DFT results

SnCdO<sub>2</sub> (P4mm, tetragonal), pressure: 2 GPa; r2SCAN+D3(BJ); (V − V<sub>0</sub>)/V<sub>0</sub>: -4.923 %
Ti<sub>2</sub>YKO<sub>6</sub> (P4/mmm, tetragonal), pressure: 1.5 GPa; DFT (PBE); (V − V<sub>0</sub>)/V<sub>0</sub>: -0.840 %
Sn<sub>2</sub>BiLiO<sub>6</sub> (R3, rhombohedral), pressure: 6 GPa; DFT (PBEsol); (V − V<sub>0</sub>)/V<sub>0</sub>: -4.499 %
In3GaTeSe3 (P3m1), at 1 GPa; PBE+D3(BJ); (V − V<sub>0</sub>)/V<sub>0</sub>: -3.391 %
GaInBi<sub>2</sub>O<sub>6</sub> (P-6m2, hexagonal), pressure: 1.5 GPa; DFT (PBEsol); (V − V<sub>0</sub>)/V<sub>0</sub>: -0.986 %
ZnMgPI (P3m1, trigonal), pressure: 8 GPa; DFT (PBEsol); (V − V<sub>0</sub>)/V<sub>0</sub>: -18.32 %
Al<sub>3</sub>In<sub>2</sub>NP<sub>4</sub> (R3m, rhombohedral), pressure: 6 GPa; DFT (PBEsol); (V − V<sub>0</sub>)/V<sub>0</sub>: -6.150 %
Ga<sub>2</sub>Se<sub>3</sub> (P6<sub>1</sub>22, hexagonal), pressure: 4.5 GPa; DFT (PBEsol); (V − V<sub>0</sub>)/V<sub>0</sub>: -9.969 %
Sn<sub>3</sub>HfO<sub>8</sub> (P-4m2, tetragonal), pressure: 16 GPa; DFT (PBE); (V − V<sub>0</sub>)/V<sub>0</sub>: -8.434 %
Sr4HgCdGe2 (R-3m), at 1 GPa; DFT (PBEsol); (V − V<sub>0</sub>)/V<sub>0</sub>: -2.488 %
h-BN (P6<sub>3</sub>/mmc, hexagonal), pressure: 1.5 GPa; rev-vdW-DF2; (V − V<sub>0</sub>)/V<sub>0</sub>: -3.662 %
ReTaSe<sub>4</sub> (P-6m2, hexagonal), pressure: 1.5 GPa; PBE+D3(BJ); (V − V<sub>0</sub>)/V<sub>0</sub>: -2.995 %
tetragonal Ni<sub>2</sub>BaAs<sub>2</sub>, pressure: 16 GPa; DFT (PBEsol); (V − V<sub>0</sub>)/V<sub>0</sub>: -16.35 %
HgPbS<sub>2</sub> (R3m, rhombohedral), pressure: 3 GPa; r2SCAN+D3(BJ); (V − V<sub>0</sub>)/V<sub>0</sub>: -4.040 %
RhHfGe (P-62m, hexagonal), pressure: 4 GPa; DFT (r2SCAN); (V − V<sub>0</sub>)/V<sub>0</sub>: -1.953 %
InVCSn (P3m1, trigonal), pressure: 2 GPa; DFT (PBE); (V − V<sub>0</sub>)/V<sub>0</sub>: -3.434 %